DFT results

LiAc2TaO6 (space group P21/c); HSE06; volume: 13.5 Å³ per atom